DFT results

With DFT (LDA), we obtain for the (11-20) face of InSnBi (space group P3m1) (8.5 Å film) a work function of 4.29 eV.
With HSEsol+SOC, we obtain for a (10-10) film of Ca3IrAl3Si2 (about 12 Å thick (on the ordered crystal's own axes), with Ba for the outermost Ca) a work function of 2.17 eV.
With DFT (LDA), we obtain for neutral V_Hf (10-fold site) in a sheet of Hf3Se2 (20-atom cell) a work function of 4.49 eV.
With MS1, we obtain for the (1 0 1) face of Sc5ZrIn4 (space group P4/mmm) (9.7 Å film) a work function of 3.49 eV.
With DFT (PBEsol), we obtain for a neutral Hf vacancy (site 1 of 3) in a sheet of Hf3ZrS2Se6 (36-atom cell) (remark: doubtful: the cell, or its vacuum, may be too small for this result) a work function of 5.97 eV.
Calculations on the (10-10) surface of Sr2NiCu (space group P63/mmc) (3.6 Å film) with DFT (r2SCAN) yield a work function of 3.21 eV.
With DFT (PBEsol), we obtain for the (1 0 0) face of WRuO4 (space group Cmmm) (10.2 Å film) a work function of 5.55 eV.
Calculations on the (1 0 0) face of LaY2In (space group I-4m2) (7.1 Å film) with vdW-DF-cx yield a work function of 2.22 eV.